Computed values

Q: What does r2SCAN+rVV10 give for the (101) surface plane of tetragonal AgCd2AlSe4 (#121) (remark: may be polar)?
A: The surface energy is 0.7 J/m².

Task: estimate the r2SCAN+rVV10 result for the (130) surface plane of orthorhombic YSc2O4 (#63).
Answer: surface energy 1.4 J/m²

Q: What does DFT (r2SCAN) give for tetragonal Ti4SiBi2 (#140)?
A: The formation energy is -0.5 eV per atom.

Task: estimate the DFT (r2SCAN) result for the (100) surface plane of cubic BiRhSe (#198).
Answer: ionization energy 4.7 eV

Q: What does r2SCAN+U, with Gd³⁺ and U = 5 eV give for GdAlO3 perovskite (U: 5, valence: 3)?
A: The position of the highest filled 4f level by r2SCAN+U is -4.8 eV and the position of the lowest empty 4f level by r2SCAN+U is 7.0 eV.

Task: estimate the DFT (r2SCAN) result for the (011) surface plane of orthorhombic La3Ni (#62).
Answer: surface energy 0.8 J/m²

Q: What does DFT (r2SCAN) give for trigonal Sc3PdCu8 (#156)?
A: The magnetic moment is 0.0 μB per atom.

Q: What does r2SCAN+rVV10, with faces that a learned potential relaxed and DFT didn't give for Er2Mo2C3 (C2/m)?
A: The formation energy of a 5 nm particle, from slabs that a learned potential relaxed and DFT didn't is -0.260 eV per atom.

Task: estimate the r2SCAN+rVV10 result for tetragonal In7TiAs8S32 (#82).
Answer: shear modulus 11 GPa and Young's modulus 29 GPa

Q: What does DFT (r2SCAN) give for monoclinic Zr40In10N20S (#8) (spin polarisation off)?
A: The volume is 17 Å³ per atom.

Task: estimate the DFT (r2SCAN) result for the dilute limit of Ti doping in orthorhombic TaNb2W2 (#63).
Answer: heat of solution of Ti -0.02 eV, heat of solution of Ti at saturation -0.02 eV and change of volume by one atom of Ti 1.2 Å³

Task: estimate the DFT (r2SCAN) result for cubic BiPtSe (#198).
Answer: magnetic moment 0.0 μB per atom